First-principles data

## Pb$_3$As$_2$ (R$\bar{3}$m, rhombohedral), compare: elements
LDA results
DFT-LDA atomic volume: 27.21 Å3/atom
E$_{form}$ calculated within the LDA: -0.015 eV per atom

## Sc$_3$Bi$_2$Te (C2/m, monoclinic)
r2SCAN results
B$_0$: 64 GPa

## CsRuS$_2$ (C2/c, monoclinic), (010)-oriented surface
r2SCAN results
ionization potential: 3.37 eV

## Ba$_{15}$PbZr$_4$Ti$_{12}$O$_{48}$ (R3m, rhombohedral)
HSE06 results
calculated band gap in the presence of spin-orbit coupling: 4.27 eV
mass density: 6.17 g/cm^3
energy above the convex hull of competing phases: 4 meV/atom

## CdSiP$_2$ (I$\bar{4}$2d, tetragonal)
r2SCAN results
r2SCAN-calculated ε$_{inf}$: 9.59

## Ca$_2$TaMoO$_6$ (P2$_1$/c, monoclinic), (001)-oriented surface
r2SCAN+U results
surface energy per unit area: 1.44 J m⁻²

## Hf$_4$Rh$_5$Ir (Cmmm, orthorhombic), (110)-oriented surface
r2SCAN results
surface energy per unit area: 2.02 J m⁻²

## Ca$_2$Zr$_3$O$_8$ (C2/m, monoclinic)
r2SCAN results
formation enthalpy: -3.58 eV per atom

## Ag$_5$Au$_3$S$_4$ (P1, triclinic), (010)-oriented surface
r2SCAN results
surface energy per unit area: 0.23 J m⁻²

## ZrFe$_2$Si$_2$ (I4/mmm, tetragonal)
r2SCAN results
mass density: 6.03 g/cm^3
energy above the convex hull of competing phases: -11 meV/atom
energy of cohesion: 5.43 eV per atom
DOS at E$_F$: 0.26 per eV per atom

## B2 FeCo (Pm-3m)
OFR2 results
mass density: 8.57 g/cm^3
DOS at E$_F$: 0.63 per eV per atom
lab value: density 8.23 g/cm³ (wairauite, calculated from X-ray cell)

## Cu$_{16}$SbP$_{15}$N$_{32}$ (I$\bar{4}$, tetragonal)
r2SCANh results
calculated E$_{gap}$: 2.66 eV

## Zr$_4$TiN$_4$ (C2/m, monoclinic)
r2SCAN results
atomic volume: 12.9 Å3/atom

## Mg$_{16}$Ge$_7$Si$_8$CN$_{32}$ (P1, triclinic)
r2SCANh results
formation enthalpy: -0.96 eV per atom

## K16Na16PbO3(TeO3)15 (P3)
r2SCAN results
formation enthalpy: -1.56 eV per atom

## Cs$_2$Sr$_3$Cl$_8$ (C2/m, monoclinic), H in an interstitial position ($\mathrm{H_{i}}$)
r2SCAN+rVV10 results
H binding energy (one added atom): -2.17 eV
volume occupied by a single inserted H atom: -0.1 Å^3
total magnetic moment of the cell with one extra H atom relative to the pristine cell: 1 Bohr magnetons

## ScRh$_3$Ga$_2$ (Cmmm, orthorhombic), (100)-oriented surface
r2SCAN results
vacuum work function: 4.44 eV

## Sc3SbO7 (C2221)
HSE06 results
calculated smallest direct gap: 5.38 eV

## MnCd4In8Sn3As16 (I-4m2)
r2SCAN+rVV10 results
rigidity modulus: 21 GPa
E: 56 GPa

## CdSb-type ZnAs
r2SCAN+D4 results
magnetization M: 0.00 Bohr magnetons per atom

## Ba$_3$MnNb$_2$O$_9$ (P$\bar{3}$m1, trigonal)
a search for hops corrected in HSE06 (with a learned potential, which alone relaxed some or all structures) results
E$_m$ (H_i, lowest-barrier path, HSE06): 0.567 eV

## Pb5Zr2Ti3O15 (Pmm2)
r2SCAN results
atomic volume: 13.7 Å3/atom

## LiPr$_2$Zn$_{16}$ (R3m, rhombohedral)
r2SCAN results
rigidity modulus: 51 GPa
E: 127 GPa

## In2TeSe (P-6m2)
r2SCAN+rVV10 results
formation enthalpy: -0.53 eV per atom

## ZnBe$_2$Te$_3$ (Cc, monoclinic), (010)-oriented surface
r2SCAN+rVV10 results
ionization potential: 5.44 eV

## ferberite (FeWO$_4$) (P2/c, monoclinic)
r2SCAN results
mass density: 7.65 g/cm^3
energy above the convex hull of competing phases: -8 meV/atom
energy of cohesion: 6.05 eV per atom
lab value: density 7.5 g/cm³ (ferberite, specific gravity)

## Nd$_4$Mg$_3$Co$_2$ (P2/m, monoclinic), compare: elements
PBEsol results
remark: 4f levels left out
PBEsol band gap: 0.00 eV

## Mg$_2$GaSbN$_4$ (Pc, monoclinic), (210)-oriented surface
r2SCAN results
remark: may be polar
surface energy per unit area: 1.85 J m⁻²

## ScIn$_3$S$_6$ (R3, rhombohedral)
r2SCAN results
mass density: 4.38 g/cm^3
energy above the convex hull of competing phases: 38 meV/atom
energy of cohesion: 3.98 eV per atom

## Gd5Pb3 (P63/mcm)
r2SCAN+rVV10 results
maximum on-site magnetic moment: 7.40 Bohr magnetons
magnetisation μ$_{0M}$: 1.85 T
magnitude of the spin polarisation of the Fermi-level density of states: 78 %
min(E$_{non}$-FM) − E$_{FM}$: 31 meV per magnetic atom

## La$_5$NiAu$_2$ (Pbam, orthorhombic)
r2SCAN+rVV10 results
calculated E$_{gap}$: 0.00 eV

## Hf15SnO32 (P1)
r2SCAN results
flatness of the equilibrium crystal shape: 1.12
surface area fraction of the dominant form on the equilibrium crystal shape: 27 %
ECS sphericity: 0.875